Computed values

Compound	Theory	Remark	Result
Ti5Si3 on Ga2AsP(001)	r2SCAN with HSE06 band edges	this method failed a lab check: a barrier's change between two contacts on one III–V crystal; this method failed a lab check: a barrier's change between two nitrides or other such compounds on Si or Ge	barrier height Φ_Bn 0.96 eV; barrier height Φ_Bp 0.85 eV
C2/c Pd5B2(11-1)/Fm-3m RbBr(100) contact	r2SCAN+rVV10 with HSE06 band edges	this method failed a lab check: a barrier's change between two metals on one substrate	barrier height Φ_Bn 2.13 eV; barrier height Φ_Bp 3.23 eV
F-43m SiGe(110)/F-43m BeTe(110) junction	r2SCAN+rVV10 with HSE06 band edges	not checked against measurements	hole barrier from SiGe into BeTe 0.80 eV; electron barrier from BeTe into SiGe -0.58 eV
LiCl(001) (rock salt type)/Zn(0001) interface	r2SCAN+rVV10	this method failed a lab check: a work of adhesion's change between two substrates	interfacial cleavage energy 0.28 J/m2; work of adhesion (limited to the metal's work of cohesion) 0.28 J/m2; contact angle 121 degrees
F-43m BeTe(110) on I-42d CuInS2(110)	r2SCAN+rVV10 with HSE06 band edges	this method missed its lab check	electron barrier from CuInS2 into BeTe 1.72 eV
InP–HgxZn1−xSe (x = 0.4375) heterointerface on a (110) InP substrate	HSE06 with spin–orbit coupling	-	hole barrier from InP into Hg0.4375Zn0.5625Se 0.070 eV; theoretical bandgap of InP 1.384 eV; theoretical bandgap of Hg0.4375Zn0.5625Se 0.981 eV
IrSi/Si(001) metal-semiconductor junction, with interfacial Cl	r²SCAN	-	interface energy 1.15 J/m2
In0.125Al0.8125Ga0.0625N–AlxGa1−xN (x = 0.125) heterointerface on a (0001) GaN substrate	HSE06 with spin–orbit coupling	-	electron barrier from In0.125Al0.8125Ga0.0625N into Al0.125Ga0.875N -0.434 eV; theoretical bandgap of In0.125Al0.8125Ga0.0625N 4.217 eV; theoretical bandgap of Al0.125Ga0.875N 3.466 eV
Ni3Sb on ZnO(0001)	r²SCAN	-	interface energy 1.19 J/m2
I-42d CdGeAs2(110)/P-4m2 InGaP2(112) [zincblende (110)] junction	HSE06	not checked against measurements	hole barrier from CdGeAs2 into InGaP2 0.43 eV; electron barrier from InGaP2 into CdGeAs2 -0.91 eV
I-42m Cu2ZnGeS4(001) on Pna21 ZnGeN2(010)	r2SCAN+rVV10	-	work of separation (WoS) 1.30 J/m2; d_min (film–substrate) 1.90 Å; interfacial dipole shift -0.80 eV
SrSi/Ge(001) metal-semiconductor junction	r²SCAN	-	interface energy -0.27 J/m2
C2/c YNbO4(010) on P-3m1 La2O3(0001)	r2SCAN+rVV10 with HSE06 band edges	-	hole barrier from YNbO4 into La2O3 -1.51 eV; electron barrier from La2O3 into YNbO4 -1.60 eV
TaC(001) (rock salt type)/Co(0001) interface	r2SCAN+rVV10	this method failed its lab check	interfacial cleavage energy 3.17 J/m2; work of adhesion (limited to the metal's work of cohesion) 3.17 J/m2; contact angle 76 degrees
HfO2(001) (tetragonal zirconia structure)/Sb(0001) interface	r2SCAN+rVV10	this method failed a lab check: a work of adhesion's change between two substrates	interfacial cleavage energy 0.36 J/m2; work of adhesion (limited to the metal's work of cohesion) 0.36 J/m2
I4/mmm Sr3Ti2O7(001)/C2/m Sc2Si2O7(110) junction	r2SCAN+rVV10 with HSE06 band edges	-	hole barrier from Sr3Ti2O7 into Sc2Si2O7 0.99 eV; electron barrier from Sc2Si2O7 into Sr3Ti2O7 -1.94 eV
Pnma GeSe(001) covered by R-3c Zr3O(10-11)	r2SCAN+rVV10	-	d_min (film–substrate) 2.48 Å; interfacial dipole shift -1.11 eV
P4mm PbTiO3(100) covered by I4/m Hf5Te4(100)	r2SCAN+rVV10	this method failed a lab check: work of separation	work of separation (WoS) 0.53 J/m2
LiCl(001) (rock salt type)/Pd(111) interface	r2SCAN+rVV10	this method failed a lab check: a work of adhesion's change between two substrates	interfacial cleavage energy 0.61 J/m2; work of adhesion (limited to the metal's work of cohesion) 0.61 J/m2; contact angle 133 degrees
largely disordered Al3Hf gate on HfO2, with 7 O/nm² at the interface	r²SCAN	a learned potential made the glass	workfunction of the detached gate metal 4.513 eV
PtSi(011) (MnP type)/Li(110) interface	r2SCAN+rVV10	-	metal–substrate distance 1.37 Å
crystalline Zr3TaC4 on amorphous HfO2	r²SCAN	a learned potential made the glass	workfunction of the detached gate metal 3.315 eV; work of separation with slabs frozen at the interface geometry 1.778 J/m2
Cmm2 V2MoO8(010) covered by P21/m HfS3(001)	r2SCAN+rVV10	-	work of separation (WoS) 0.34 J/m2; d_min (film–substrate) 3.05 Å; interfacial dipole shift -0.74 eV
Pbam PbZrO3(001) covered by I-42m Cu2CdGeTe4(001)	r2SCAN+rVV10	-	work of separation (WoS) 0.78 J/m2; d_min (film–substrate) 1.92 Å; interfacial dipole shift 0.30 eV